DFT results

AuCu4Pd5 (Amm2)
functional: PBEsol
remark: doubtful: the cell and its end members may not have kept one structure
ΔH_mix relative to Au3Cu2 (I4/mmm) and Pd3Cu2 (I4/mmm): -27.48 meV/atom